Calculated properties

Compound	Symmetry	Method	Single-crystal elastic constant C33 [GPa]	Single-crystal elastic constant C44 [GPa]	Poisson's ratio from the Hill-averaged bulk and shear moduli	Longitudinal wave velocity of the polycrystalline aggregate [km/s]	Shear sound speed (polycrystalline) [km/s]	Debye temperature from elastic wave velocities [K]
Sr5CaMg2Ag4	I4/mmm	r²SCAN	34.42	14.10	0.310	3.176	1.665	176.2
ZnNbF6	P312	LDA	120.5	43.30	0.322	4.559	2.338	341.4